{"compound": "HgGa4P4Se", "space_group": "R3m", "system": "C-for-P substitution, Wyckoff position 3a (0, 0, 0.84)", "method": "DD-RSH-CAM", "transition level above valence band (0/-1) [eV]": 0.05, "transition level below conduction band (0/-1) [eV]": 1.70}
{"compound": "Sr2TeF2", "space_group": "I4/mmm", "system": "interstitial Sr", "method": "DFT-HSE06", "remark": "further charges may be stable", "transition level above valence band (+2/+1) [eV]": 1.97, "transition level below conduction band (+2/+1) [eV]": 1.15, "transition level above valence band (+1/0) [eV]": 3.07, "transition level below conduction band (+1/0) [eV]": 0.06}
{"compound": "AgIn5Se8", "space_group": "P-42m", "system": "Mg-for-In substitution, 1b site (0.5, 0.5, 0.5)", "method": "DFT-HSE06", "transition level above valence band (0/-1) [eV]": 0.18, "transition level below conduction band (0/-1) [eV]": 1.00}
{"compound": "zinc monoxide", "space_group": "P63mc", "system": "Li in an interstitial position", "method": "DFT-HSE06", "transition level above valence band (+1/0) [eV]": 2.41, "transition level below conduction band (+1/0) [eV]": 0.03}
{"compound": "BT2", "space_group": "Pnma", "system": "Ta-for-Ti substitution, 4c site (0.27, 0.25, 0.9)", "method": "DFT-HSE06", "remark": "further charges may be stable", "transition level above valence band (+1/0) [eV]": 4.18, "transition level below conduction band (+1/0) [eV]": 0.36}
{"compound": "Ba3Al3As5", "space_group": "R-3c", "system": "As vacancy, site 18e at 0.63 0 0.25", "method": "DFT-HSE06", "remark": "further charges may be stable", "transition level above valence band (+3/+1) [eV]": 0.07, "transition level below conduction band (+3/+1) [eV]": 1.87, "transition level above valence band (+1/0) [eV]": 1.43, "transition level below conduction band (+1/0) [eV]": 0.52, "transition level above valence band (0/-1) [eV]": 1.53, "transition level below conduction band (0/-1) [eV]": 0.42}
{"compound": "monoclinic gallium sesquioxide", "system": "Ca-for-Ga substitution next to a Sn-for-Ga substitution", "method": "DFT-HSE06", "transition level above valence band (+1/0) [eV]": 0.47, "transition level below conduction band (+1/0) [eV]": 3.72}
{"compound": "stillwellite-type LaSiBO5", "space_group": "P31", "system": "Si vacancy", "method": "DFT-HSE06", "transition level above valence band (+2/0) [eV]": 1.38, "transition level below conduction band (+2/0) [eV]": 5.79, "transition level above valence band (0/-1) [eV]": 2.29, "transition level below conduction band (0/-1) [eV]": 4.89}
{"compound": "Sr2GaNbO6", "space_group": "I4/m", "system": "Pr-for-Sr substitution", "method": "DFT-HSE06", "remark": "further charges may be stable; 4f levels left out", "transition level above valence band (+1/0) [eV]": 4.31, "transition level below conduction band (+1/0) [eV]": 0.64}
{"compound": "SrCaNF", "space_group": "R3m", "system": "C-for-N substitution", "method": "DFT-HSE06", "transition level above valence band (+1/0) [eV]": 1.20, "transition level below conduction band (+1/0) [eV]": 1.65, "transition level above valence band (0/-1) [eV]": 1.98, "transition level below conduction band (0/-1) [eV]": 0.87}
{"compound": "3R delafossite YCuO2", "system": "Dy-for-Y substitution", "method": "DFT-HSE06", "remark": "further charges may be stable; 4f levels left out", "transition level above valence band (0/-2) [eV]": 3.54, "transition level below conduction band (0/-2) [eV]": 0.38}
{"compound": "monoclinic zirconium(IV) oxide", "system": "Al-for-Zr substitution next to a N-for-O substitution", "method": "PBE0", "remark": "Al_Zr–N_O(+6) has rearranged away from the named sites; Al_Zr–N_O(+6) may not be converged; Al_Zr–N_O(+4) has rearranged away from the named sites", "transition level above valence band (+6/+4) [eV]": 1.22}